DFT results

Hf3Pd2CuZn3 (P-62m, no. 189) by r2SCAN -> d_NN(Cu–Zn) 2.49 angstrom, d_NN(Pd–Zn) 2.69 angstrom, d_NN(Hf–Pd) 2.75 angstrom
SrZrNbIr2 (I-4m2, no. 119) by r2SCAN -> elastic constant C11 195 GPa, elastic constant C12 117 GPa, elastic constant C13 96.9 GPa, elastic constant C33 179 GPa, elastic constant C44 39.5 GPa, elastic constant C66 67.2 GPa
La5Zn2N2 (Ima2, no. 46) by r²SCAN+rVV10 -> mean Bader effective charge Q_B of La 1.36 e, mean Bader effective charge Q_B of Zn -1.58 e, mean Bader effective charge Q_B of N -1.81 e
C9H10HoN3O9 (P-1, no. 2) by r²SCAN+rVV10 -> formation enthalpy -0.89 eV atom⁻¹
BaScAsH2 (Cmcm, no. 63) by r2SCAN -> mean Bader effective charge Q_B of Ba 1.39 e, mean Bader effective charge Q_B of Sc 1.74 e, mean Bader effective charge Q_B of As -1.71 e, mean Bader effective charge Q_B of H -0.71 e
Na3TbBi2Se6 (C2/m, no. 12) by r²SCAN+rVV10 shifted to the HSE06 gap -> RI (long-wavelength limit) 2.87, ion-clamped dielectric constant 8.21, real refractive index (589 nm) 3.24, Δn(λ → ∞) 0.233, 589 nm birefringence 0.369, photon energy hν at the 1 per micron onset of direct absorption 2.89 eV
Ti4Zn2In3 (C2/m) by r2SCAN -> shortest Ti–Ti bond length 2.83 angstrom, d_NN(Zn–In) 2.84 angstrom, shortest In–In bond length 2.87 angstrom
Rb2MgTiS4 (I-4, no. 82) by r²SCAN+rVV10 -> electric field gradient V_zz at Mg 1.66 ×10²¹ V/m², quadrupole asymmetry parameter for magnesium 0.00, size of the Mg NMR quadrupolar coupling C_Q 8.01 MHz, maximum magnesium nuclear quadrupole resonance (NQR) frequency 2.40 MHz, electric field gradient V_zz at Ti 2.53 ×10²¹ V/m², quadrupole asymmetry parameter for titanium 0.00